Calculated properties

the reaction Sc(acac)3(g) + 11/2 Si2Cl6(g) + 1/2 H2(g) → ScSi(s) + 10 SiCl2(g) + 9/2 C2H2(g) + 6 CO(g) + 13 HCl(g) (acac: acetylacetonate) was studied in RPBE//rev-vdW-DF2 (remark: this method missed its lab check, putting depositions too far uphill), where its reaction energy (electronic) equals 43.30 eV, its ΔG_rxn (200 °C, each gas at 1 bar) equals 20.70 eV, its ΔG_rxn (300 °C, each gas at 1 bar) equals 16.57 eV and its ΔG_rxn (400 °C, each gas at 1 bar) equals 12.46 eV.